Simulation summary

Compound & Symmetry & System & Method & Remark & Result & lab value \\
\hline
β-silicon nitride & P6$_3$/m & carbon-for-nitrogen substitution (site 1 of 2), 1 in every 16 substituted & DFT (r2SCAN) & doubtful & total spin moment per cell 1 Bohr magnetons & - \\
PdCoSi$_2$(010) slab & P2$_1$/m & thickness t = 8.2 Å & DFT-PBE & - & electronic density of states near the Fermi level (within about 0.2 eV) 0.522 states/eV per atom & - \\
Al$_6$Ni$_5$Pd(001) slab & C2/m & thickness t = 12.3 Å & BLYP & doubtful: it includes the strain energy of another functional's geometry & surface energy 1.04 J/m^2 & - \\
PtZrGe$_2$ & Pmn2$_1$ & - & PET-OMAD-S (machine-learned potential) & - & formation energy -0.64 eV atom⁻¹ & - \\
Pd$_2$SiGe(010) slab & Pmc2$_1$ & thickness t = 12.3 Å & BLYP & - & electronic density of states near the Fermi level (within about 0.2 eV) 0.412 states/eV per atom & - \\
CdZnLi$_4$Cl$_8$ & F$\bar{4}$3m & - & SCAN & doubtful & hole conductivity effective mass (directional harmonic mean) 1.091 m0 & - \\
Al$_6$NbTa & P4/mmm & - & DFT-PBE & - & electronic density of states near the Fermi level (within about 0.4 eV) 0.157 states/eV per atom & - \\
2H-tungsten disulphide & - & chromium-for-tungsten substitution, x_Cr = 12.5% & PBE0 & doubtful & calculated widest band gap in the vicinity of the Fermi level 1.909 eV; calculated energy of the lowest unoccupied state relative to the highest occupied state 1.909 eV & undoped WS2 (2H, P63/mmc): band gap 1.35 eV (bulk) \\
AuRbI$_3$ & C2/m & - & DFT-PBEsol & - & formation energy -0.85 eV atom⁻¹ & - \\
TiHfN(010) slab & Cmmm & thickness t = 7.5 Å & MACE-MPA-0 (machine-learned potential) & - & surface energy 2.34 J/m^2 & - \\
NiFeMn(11$\bar{2}$0) slab & P3m1 & thickness t = 4.9 Å & DFT-PBEsol & doubtful & electron work function 4.56 eV & - \\
silicon dioxide(010) slab & Cc & thickness t = 8.7 Å & HSE06@PBE & - & valence band maximum below the vacuum level 7.92 eV & SiO2 (amorphous): ionisation energy 9.4 eV \\
PtRu$_2$Pd$_3$Si$_3$ & Amm2 & - & MACE-MPA-0 (machine-learned potential) & doubtful: the cell and its end members may not have kept one structure & formation energy referenced to the P$\bar{6}$2m phases of PdRuSi and PdPtSi -9.426 meV/atom & - \\
Ta2VC3 & Immm & (010) surface, 10.9 Å film & DFT (r2SCAN) & - & electron work function 3.79 eV & - \\
Ag$_4$Mg$_2$SiGeTe$_8$ & C2 & - & DFT-PBE & - & hole conductivity effective mass (directional harmonic mean) 0.178 m0 & - \\
Pd$_2$SrGe$_2$(100) slab & I4/mmm & thickness t = 4.4 Å & DFT-PBEsol & - & surface energy 1.01 J/m^2 & - \\
cubic BAs & F-43m & (110) surface, 10.2 Å film & r2SCAN+D3(BJ) & doubtful: it includes the strain energy of another functional's geometry & surface energy 1.81 J/m^2 & - \\
MoHf(010) slab & Cmmm & thickness t = 7.4 Å & rev-vdW-DF2 & - & electron work function 4.45 eV & - \\
ZrHf$_2$Se$_5$Te & - & neutral tellurium on the selenium site (site 3 of 5) in a sheet, 27-site supercell & DFT-PBEsol & doubtful & electronic density of states near the Fermi level (within about 0.4 eV) 0.164 states/eV per atom & - \\
Ti3Nb2CN4 & Cm & - & r2SCAN+SOC & - & electronic density of states near the Fermi level (within about 0.4 eV) 0.381 states/eV per atom & - \\
Al$_2$MnTe$_4$ & I$\bar{4}$2m & - & DFT-PBE & - & maximum atom-resolved spin moment 4.164 Bohr magnetons & - \\
Al$_2$Sc$_3$N$_5$ & Immm & - & DFT-PBE & - & V/N 10.4 Å^3/atom & - \\
Al$_2$Ga$_2$N$_3$P & P3m1 & neutral lithium interstitial, 32-site supercell & PBE+D4 & - & electronic density of states near the Fermi level (within about 0.4 eV) 0.111 states/eV per atom & - \\
NiCoSi$_4$ & R$\bar{3}$m & - & DFT (LDA) & - & electronic density of states near the Fermi level (within about 0.4 eV) 0.180 states/eV per atom & - \\